Computed values

Crystal; Symmetry; Functional; Result
Cu2ZrTe2Se; C2/m, no. 12; DFT-r2SCAN; lattice thermal conductivity in its best direction at 300 K by the Boltzmann equation in r2SCAN 3.64 W/(m K)
Tb5Te6; C2/m, no. 12; phonons alone in r²SCAN, at 300 K; mean free path of electrons at 300 K in r2SCAN 6.1 nm